First-principles data

Crystal  Case  Theory  Remark  Log10 of the uptake rate on Ru(0001) over that on H-terminated cristobalite (150 °C)  Log10 of the uptake rate on Ru(0001) over that on H-terminated cristobalite (250 °C)  Log10 of the uptake rate on Ru(0001) over that on H-terminated cristobalite (350 °C)
bare Ru(0001) versus α-cristobalite SiO2(101) with 4.9 Si-H per nm²  initial uptake of tricarbonyl(trimethylenemethane)ruthenium after the inhibitor aniline (100 Pa; a layer with a one-molecule gap in each cell wherever it stays), precursor at 10 Pa  transition-state theory on r2SCAN+rVV10 (no better than guessing on published processes)  this method missed its lab check on sticking probabilities; first steps on ideal surfaces, not a film's selectivity; this approach missed its lab check on selectivity; uptake on H-terminated cristobalite may be too high; uptake on Ru(0001) may be too high  21.7  18.1  15.7